Calculated properties

crystal; symmetry; system; functional; remark; result
Al4Cu3LiO8; C2, No. 5; -; SevenNet-l3i5 (machine-learned potential); -; bulk modulus 89 GPa
C2NbSi; P3m1, No. 156; 38% unlike-species pairs, P3m1 ordering; optB88-vdW; doubtful: it includes the strain energy of another functional's geometry; formation energy 0.04 eV per atom